Computed values

With mBEEF, we obtain for ordered In₀.₅Al₀.₅Sb [P6₃mc] (on the lattice of GaAlSb2) a density of states within about 0.2 eV of the Fermi level of 0.313 states/eV per atom.